reaction of IrCl(CO)3 with N2H4 to form Ir(NH2NH)(CO)3 and HCl in the gas phase / ωB97X-D3(BJ) / reaction entropy at 298 K and 1 bar: -14.2 J/(mol K) / zero-point contribution to the reaction enthalpy: -11.8 kJ/mol
gas-phase reaction MoCl5 + cyclo[NHSiH2NHSiH2] → Mo(cyclo[NSiH2NHSiH2])Cl4 + HCl, second reactant: a molecular model of a silazane ring of two Si; surface modeled: silicon nitride / ωB97X-D3(BJ) (remark: a structure keeps a stray imaginary mode) / reaction entropy at 298 K and 1 bar: -28.5 J/(mol K) / zero-point contribution to the reaction enthalpy: -10.0 kJ/mol